formula, symmetry, case, functional, result
Ti3HfSi2Ge2, Pm, +0.5% axial strain in the [001] direction, DFT (r2SCAN), "density of states within about 0.2 eV of the Fermi level 0.285 states/eV per atom; energy relative to the unstrained cell 0.193 meV/atom; uniaxial stress, positive in tension 0.827 GPa"
MoRh2Pt, Pmm2, +2.25% uniaxial strain along [010], DFT (LDA), "density of states within about 0.2 eV of the Fermi level 1.047 states/eV per atom; mean Fermi velocity 3.676 10⁵ m/s; energy relative to the unstrained cell 9.141 meV/atom; uniaxial stress, positive in tension 8.973 GPa"
ε1-Cu3Ge, Pmmn, +1% uniaxial strain along [100], optB88-vdW, density of states within about 0.2 eV of the Fermi level 0.264 states/eV per atom
Ga2NiRh3, P-3m1, -, BEEF-vdW, density of states within about 0.2 eV of the Fermi level 0.805 states/eV per atom; spin polarisation near the Fermi level -48.11 %; largest spin moment on one atom 0.708 μB
Fe4PdMn4, I4/mmm, -, mBEEF, density of states within about 0.2 eV of the Fermi level 0.627 states/eV per atom; spin polarisation near the Fermi level -49.33 %; largest spin moment on one atom 3.790 μB
Cu5Ni4Ti, P4/mmm, -, DFT-PBEsol, density of states within about 0.2 eV of the Fermi level 1.154 states/eV per atom
Al4Cu5, I4/mmm, -2% axial strain in the [100] direction, DFT (r2SCAN), "density of states within about 0.2 eV of the Fermi level 0.287 states/eV per atom; energy relative to the unstrained cell 2.058 meV/atom; uniaxial stress, positive in tension -2.892 GPa"
Sc2FeGaC, P4/mmm, -, r2SCAN+rVV10, density of states within about 0.2 eV of the Fermi level 0.585 states/eV per atom